DFT results

We ran r²SCAN on a Ga atom (bonded to 5 O; to 4 O without the defect; 3.61 Å from the defect) at interstitial H (charge +1; as a hydroxyl; nearest metals Ga at 2.3 Å, Ga at 2.4 Å, Ga at 2.7 Å, Ga at 2.9 Å and Ga at 3.1 Å) in non-crystalline Ga-Zn oxide of metal composition Ga:Zn = 5:1 (remark: not checked against measurements; a learned potential made the glass; without the cell's charged background, about 0.2 eV higher per unit of positive charge; with the core hole its sign may differ) and found that its initial-state chemical shift of the Ga 1s binding energy from its mean in the defect-free film is 0.21 eV and its initial-state contribution to the Ga 1s binding energy shift, referenced to the same atom with no defect present is -0.04 eV.